Simulation summary

When LuCsF4 [P-3m1] is calculated with HSE06, the theoretical band gap is 8.80 eV.
When VFe2CuS4 [Fmm2] is calculated with r2SCAN+rVV10, the formation energy is -0.67 eV per atom.
When Ac2O2Se [I4/mmm] is calculated with PBE, the formation energy is -3.03 eV per atom.
We ran HSE06 on Ag2YBS4 [I-42m] and found that its theoretical least direct gap is 0.88 eV.
When VCrO5 [Cc] is calculated with r2SCAN+U, the formation energy is -1.91 eV per atom.
When EuNaBO3 [C2/m] is calculated with r2SCAN, the net magnetic moment is 1.17 μB per atom.
When Na10Pt3Au7 [R-3m] is calculated with r2SCAN, the formation energy is -0.31 eV per atom.
When KTaO3 (Pm-3m) is measured, the density is 7.013 g/cm³ (perovskite type, X-ray cell volume). When KTaO3 [Pm-3m] is calculated with r2SCAN, the density is 7.00 g/cm³.